DFT results

formula & system & theory & remark & result \\
\hline
4H-silicon carbide & S-Ti pair (S$_\text{C}$–Ti$_\text{Si}$), 4H polytype, charge +1, spin 1/2, on the quasi-cubic site of C and the quasi-cubic site of Si, about Cs symmetry, nucleus: C with 3 Si at 1.83 to 1.87 Å and 1 Ti at 1.97 Å, 1.97 Å from the atom with the most spin & r2SCAN on HSE06 geometries & not fully relaxed; in a test radical the isotropic part was over 25% off the all-electron value & isotropic ¹³C hyperfine coupling a -10.0 MHz; axial ¹³C hyperfine coupling b (A∥ = a + 2b) 0.50 MHz \\
cubic diamond (carbon) & substitutional Y atom, charge +2, spin 3/2, about C3v symmetry, nucleus: C with 3 C at 1.48 to 1.51 Å and 1 Y at 2.00 Å, with the most spin, mean of 3 alike & DD-PBE0 on HSE06 geometries & the ground state is unsure & isotropic ¹³C hyperfine coupling a 36.2 MHz; axial ¹³C hyperfine coupling b (A∥ = a + 2b) 22.3 MHz; net spin on the atom (in its Voronoi cell) 0.545 electrons \\